B2 MnNi (Pm-3m) | r²SCAN | net spin moment 2.40 μB per atom
Bi₂La₄O₉ (P1, no. 1), Pb replacing Bi (Pb_Bi), at (0.62, 0.08, 0.32), Wyckoff 1a | DD-RSH-CAM (remark: further charges may be stable) | ε(0/-) − Ev 1.57 eV | Ec − ε(0/-) 3.01 eV
Al₇BN₈ (Cm, no. 8), Sn replacing Al (Sn_Al), 4b site (0.34, 0.24, 0.17) | HSE06 | ZPL (h⁺ capture at q = 0) 3.82 eV | E_rel (h⁺ capture at q = 0) 1.27 eV | mean phonon energy Eph for capture of a hole by the 0 charge state 76 meV | Huang–Rhys factor S (lower bound, hole capture, q = 0) 16.8 | ΔEb (classical, nonradiative hole capture, q = 0) 1.28 eV | PL band maximum ħω_max for radiative capture of a VBM hole in charge state 0 2.55 eV
C12H12Dy2N2O16 (P-1), (101) surface, ending in half a plane of H over O | r²SCAN+rVV10 | surface energy σ 0.30 J m-2
MoTmO₄F (C2/m, no. 12), H interstitial (Hᵢ) | r²SCAN with HSE06 band edges | PL FWHM (300 K, hole capture, initial charge 0) 0.80 eV
thulium oxyiodide (TmOI) (P4/nmm, no. 129), native Tm interstitial (Tmᵢ) | r²SCAN+rVV10 with HSE06 band edges | zero-phonon energy for electron capture at a centre of charge +3 2.66 eV | E_rel (e⁻ capture at q = +3) 0.49 eV | average phonon energy for electron capture in charge state +3 31 meV | classical electron capture barrier for charge state +3 2.36 eV | luminescence peak if a centre of charge +3 captures an electron radiatively 2.16 eV | luminescence band width at 300 K for capture of an electron by the defect with charge +3 0.40 eV
Ba₂CaB₂O₆ (C2/m, no. 12), F replacing O (F_O), 4i site, fractional coordinates 0.28, 0, 0.18, growth regime where this defect forms most readily | r²SCAN with HSE06 band edges | energy of formation for net charge +1 with the electron chemical potential at the VBM -2.35 eV | energy of formation for net charge 0 with the electron chemical potential at the VBM 2.53 eV | energy of formation for net charge -1 with the electron chemical potential at the VBM 6.38 eV
ZnCd₂MgTe₄ (102) (I4̄, no. 82), top layer MgCd₂ZnTe₃, then Te, from the bulk band edges | HSE06 | E_vac − E_VBM 5.90 eV
Ca2V3O8 (C2/m), neutral V vacancy, site 4h at 0 0.27 0.5, V-rich | r²SCAN+U | energy of formation 4.33 eV
ZrO2 (Pca21), Ag on Zr's site | r²SCAN with HSE06 band edges | number of unpaired spins in charge state +1 0.00 | number of unpaired spins in charge state 0 1 | number of unpaired spins in charge state -1 0.00 | number of unpaired spins in charge state -2 1 | number of unpaired spins in charge state -3 0.00
Ni₂ThSi₂ (001) (I4/mmm, no. 139), top layer a half layer of Th, then Si | r²SCAN | surface energy σ 1.99 J m-2
Ho2Ni2Pb (Cmmm), (001) surface, ending in 2 Ho over Ni2Pb | r²SCAN | work function Φ 3.13 eV
Ta3N5 (Cmcm), Co on Ta's site, site 4c at 0 0.2 0.25, in equilibrium with the phases into which the crystal would decompose | r²SCAN with HSE06 band edges (remark: further charges may be stable) | defect formation energy at mid-gap 4.56 eV
Li2CN2 (I4/mmm), Cu on Li's site | HSE06 | ε(+/0) − Ev 0.73 eV | Ec − ε(+/0) 4.16 eV
CdInPSe (R3m), P on Se's site, in the growth that favours it most | r²SCAN+rVV10 with HSE06 band edges | defect formation energy at mid-gap 0.61 eV
B3 beryllium sulfide, vanadium replacing Be, in the growth limit that most favours this defect | r²SCAN with HSE06 band edges | defect formation energy at mid-gap 1.88 eV
lanthanum dicyanamide (LaC₆N₉) (Cmcm, no. 63), (010) facet, top layer N, then 2 C | r²SCAN | occupied surface-state energy relative to the VBM 0.21 eV | average surface stress (fxx + fyy)/2 (positive in tension) 0.2 N/m
SrSi₇N₁₀ (Pc, no. 7), vacancy on the Si sublattice (V_Si), at (0.84, 0.4, 0.59) on Wyckoff site 2a, growth optimized to form this defect | r²SCAN with HSE06 band edges | defect formation energy at mid-gap 5.85 eV
Bi₂SrO₄ (R3̄m, no. 166) | r²SCAN+rVV10 | IE (monolayer) 4.75 eV | electron affinity of the monolayer 1.46 eV | geometric thickness of one layer (without vdW radii) 6.23 Å | layer strain upon isolation from the bulk -0.2 % | bulk interlayer spacing 9.81 Å | minimum interlayer atom–atom distance 3.63 Å
titanium tin carbide MAX phase (101̄0), top layer Sn (out of Ti₂Sn), then 2 Ti (out of Ti₂Sn) and 2 C | r²SCAN | average surface stress (fxx + fyy)/2 (positive in tension) 1.9 N/m
scheelite-type silver pertechnetate (101), top layer Ag, then O, from the bulk band edges | HSE06 | electron affinity (EA) 4.80 eV
Sr₃P₁₄ (P2₁/c, no. 14), S replacing P (S_P), Wyck. 4e, frac. coords [0.43, 0.55, 0.82] | r²SCAN with HSE06 band edges (remark: further charges may be stable) | PL FWHM (300 K, hole capture, initial charge 0) 0.46 eV
SnMgP₂ (I4̄2d, no. 122), Mg_Sn + Sn_Mg antisite pair, charge: 0 | r²SCAN | ΔE for site exchange of a nearby atom pair 0.94 eV
Ca₂Se₃O₈ (P1̄, no. 2), self-trapped hole (STH) | r²SCAN | self-trapping energy EST 0.82 eV | level position above the VBM 2.37 eV | structural distortion energy ΔE_dist 1.55 eV